DFT results

compound & symmetry & system & method & remark & surface energy [J/m²] & observed \\
\hline
CaMg2Cu2 & C2/m & (010) surface, 8.1 Å film & SevenNet-l3i5 (machine-learned potential) & - & 0.6 & - \\
AcHO2 & P21/m & (100) surface, 13.0 Å film & MACE-MPA-0 (machine-learned potential) & - & 0.5 & - \\
AgBO2 & I-42d & (110) surface, 14.8 Å film & LDA & doubtful: it includes the strain energy of another functional's geometry & 0.8 & - \\
SrPt2Si(11-20) & P6222, hexagonal & 7.2 Å thin film & r²SCAN+SOC & doubtful: it includes the strain energy of another functional's geometry & 1.5 & - \\
Ir5CuAl4 & P4/mmm & (110) surface, 4.2 Å film & HSE06 & doubtful: it includes the strain energy of another functional's geometry & 2.5 & - \\
AuCu3Al2(001) & I41/amd, tetragonal & 11.5 Å thin film & BLYP & doubtful: it includes the strain energy of another functional's geometry & 1.2 & - \\
Ti2NbIn(110) & Fm-3m, cubic & 6.9 Å thin film & LDA & doubtful: it includes the strain energy of another functional's geometry & 2.2 & - \\
BaPd2Ga & P63/mmc & (10-10) surface, 3.8 Å film & HSE06 & doubtful: it includes the strain energy of another functional's geometry & 1.0 & - \\
fcc Zr(110) & - & 7.9 Å thin film & PBEsol & - & 1.8 & Zr (α (hcp), P63/mmc): mean surface energy 1.9 J/m² \\
LaRu2Ge2(100) & I4/mmm, tetragonal & 6.4 Å thin film & HSE06 & doubtful: it includes the strain energy of another functional's geometry & 2.0 & - \\
BaN6(010) & P21/m, monoclinic & 4.3 Å thin film & LDA & doubtful: it includes the strain energy of another functional's geometry & 0.3 & - \\
TlCl(001) & Fm-3m, cubic & 12.7 Å thin film & TM & - & 0.1 & - \\
Se(111) & Pm-3m, cubic & 9.7 Å thin film & r²SCAN+D3(BJ)-ATM & - & 0.3 & Se (P3121): mean surface energy 0.291 J/m² (sessile drop) \\
La3CoAl3Si2(10-10) & P-62m, hexagonal & 18.4 Å thin film & r²SCAN+rVV10 & - & 1.2 & - \\
MgSc3Ni2(110) & P4/mmm, tetragonal & 8.9 Å thin film & r²SCAN & - & 1.3 & - \\
YCo2In(001) & Pmma, orthorhombic & 7.1 Å thin film & PBEsol & - & 0.9 & - \\
BaY2S3(10-10) & P-3m1, trigonal & 13.8 Å thin film & r²SCAN & - & 1.2 & - \\
Zn4SSe2Te(11-20) & R3m, rhombohedral & 4.0 Å thin film & PBEsol & - & 0.3 & - \\
Bi3AsSe3 & P21/m & (010) surface, 4.2 Å film & r²SCAN & - & 0.2 & - \\
MnNi5(010) & Cmmm, orthorhombic & 20.9 Å thin film & SevenNet-l3i5 (machine-learned potential) & - & 2.0 & - \\
K2Li3Br5(010) & C2/m, monoclinic & 4.2 Å thin film & r²SCAN & - & 0.2 & - \\
LaPtGa3 & I4mm & (100) surface, 8.7 Å film & HISS & doubtful: it includes the strain energy of another functional's geometry & 1.3 & - \\
Pt4Pd3(010) & Immm, orthorhombic & 9.8 Å thin film & r²SCAN & - & 1.9 & - \\
ZrCrB(001) & P4/nmm, tetragonal & 13.4 Å thin film & r²SCAN & - & 1.8 & - \\